DFT results

| Compound | Space group | Method | Reflectance (450 nm) [%] | Reflectance (550 nm) [%] | Reflectance (633 nm) [%] | Reflectance (650 nm) [%] |
|---|---|---|---|---|---|---|
| monoclinic Ga$_2$Pd$_3$Mg$_2$ | No. 12 | r2SCAN | 51 | 54 | 63 | 64 |
| cubic Rh$_3$Si$_7$ | No. 229 | r2SCAN | 53 | 51 | 48 | 48 |
| La8Ge3Se4S | R-3m | r2SCAN+rVV10 | 30 | 29 | 31 | 31 |
| orthorhombic Ga$_4$Ag$_4$Ca$_3$ | No. 71 | r2SCAN | 59 | 64 | 70 | 70 |
| LaCuAuGa2 | Imm2 | r2SCAN | 50 | 58 | 61 | 63 |
| orthorhombic ReHo$_2$C$_2$ | No. 62 | r2SCAN | 43 | 42 | 43 | 43 |
| hexagonal Hf$_2$YB$_6$ | No. 191 | r2SCAN | 47 | 44 | 42 | 41 |
| monoclinic Pd$_2$Sr$_3$Sb$_4$ | No. 12 | r2SCAN+rVV10 | 42 | 42 | 45 | 45 |
| GdMn4Al8 | I4/mmm | r2SCAN | 50 | 48 | 51 | 51 |
| Cu3NbO4 | I-42m | r2SCAN | 41 | 34 | 29 | 28 |
| tetragonal SnV$_2$Nb | No. 123 | r2SCAN | 54 | 57 | 59 | 60 |
| orthorhombic GaIr$_5$Hf$_2$ | No. 55 | r2SCAN | 53 | 51 | 48 | 48 |
| NbSn | P213 | r2SCAN | 49 | 46 | 49 | 50 |
| monoclinic Mg$_2$Sr$_3$Sb$_4$ | No. 12 | r2SCAN+rVV10 | 40 | 36 | 33 | 33 |
| IrAuZn2 | P4/mmm | r2SCAN | 49 | 52 | 50 | 50 |
| tetragonal Pd$_7$YP$_2$ | No. 139 | r2SCAN | 49 | 54 | 54 | 54 |